compound & space group & case & functional & remark & substitution energy E$_{sub}$ [eV] \\
\hline
MoTa$_4$SSe$_9$ & Cm & Sb$_\text{Se}$ (site 9 of 9), 1 out of 27 & optB88-vdW & doubtful: it includes the strain energy of another functional's geometry & 1.94 \\
ZrBi$_2$SrO$_6$ & R3 & Ge$_\text{Bi}$ (site 2 of 2), 1 out of 8 & DFT-LDA & doubtful: it includes the strain energy of another functional's geometry & 1.55 \\
SrPt2CuSi2 & P-3m1 & Ge substituting for Si, 1 in 8 & MACE-MPA-0 (machine-learned potential) & - & 0.29 \\
Ga$_2$CuHf$_6$ & P-62m & Ge$_\text{Ga}$, 1 out of 6 & r2SCAN+SOC & doubtful: it includes the strain energy of another functional's geometry & -0.50 \\
NiSeS & P213 & Co substituting for Ni, 1 in 8 & DFT (r2SCAN) & - & -0.15 \\
monoclinic BiBaO$_3$ & C2/m & W$_\text{Bi}$ (site 2 of 2), 1 out of 6 & r2SCAN+D3(BJ) & - & -5.39 \\
lithium niobate-type TiMgO$_3$ & - & Sn$_\text{Mg}$, 1 out of 8 & DFT (r2SCAN) & - & 5.49 \\
Ga$_2$V$_3$HfN$_2$ & P3m1 & O$_\text{N}$ (next to 3 Hf and 3 V), 1 out of 8 & DFT (PBEsol) & - & -0.68 \\
ordered Hf$_{0.8}$Ti$_{0.2}$S$_2$ & P-3m1 & Sb$_\text{Ti}$, 1 out of 4 & r2SCAN+D3(BJ) & - & 3.67 \\
TiPtTe4 & P-3m1 & Bi substituting for Te (next to 3 Ti), 1 in 16 & r2SCAN+D3(BJ) & - & 1.15 \\
Ca5Ge3 & I4/mcm & Si substituting for Ge (8-fold site), 1 in 12 & DFT (r2SCAN) & - & 0.55 \\
MoZr$_2$B$_6$ & P6/mmm & Hf$_\text{Zr}$, 1 out of 12 & MACE-MPA-0 (machine-learned potential) & - & -0.04 \\